Simulation summary

1. ScNi$_3$ (P4$_1$2$_1$2): r2SCAN meta-GGA magnetization M 0.1 μ_B/atom
2. BiScS$_3$(100) slab (Pnma), slab: large: the study of adsorption in HSE06 (starting from r²SCAN+rVV10's structures) (remark: at this coverage) hybrid-DFT (HSE06) adsorption energy for *H 0.25 eV
3. Ba$_2$LuGaSnO$_3$ (P4/nmm): r2SCAN meta-GGA magnetization M 0.0 μ_B/atom
4. KBaGaC$_6$ (P-3m1): r²SCAN+rVV10 computed energy band gap 0.0 eV
5. V$_4$Mn$_5$Al (P4/m): r2SCAN meta-GGA compression modulus 93 GPa
6. Ti$_3$Re$_4$Si (Im-3m): r2SCAN meta-GGA density 13.19 g/cm3, energy relative to the most stable decomposition products 170 meV atom⁻¹, cohesive energy (E$_{coh}$) 6.52 eV per atom, N(E$_F$) 0.80 per eV per atom
7. monoclinic HfNbO₄ (P2₁/c, #14): r2SCAN meta-GGA ΔE$_f$ -3.2 eV per atom
8. B$_3$AsP$_2$(310) slab (Cmc2$_1$): r2SCAN meta-GGA specific surface energy 1.5 J m⁻²
9. Y$_8$SiTe$_7$Br$_2$ (P-1): HSE06 hybrid DFT computed energy band gap 0.0 eV
10. Bi$_2$NiO$_6$ (P321): r²SCAN+U (remark: the magnetic order is undecided) magnetization M 0.2 μ_B/atom
11. BaSn$_2$Bi(10-17) slab (R-3m): r²SCAN+rVV10 specific surface energy 0.6 J m⁻²
12. Nb$_3$S$_4$(011) slab (Pnnm): r²SCAN+rVV10 specific surface energy 1.6 J m⁻²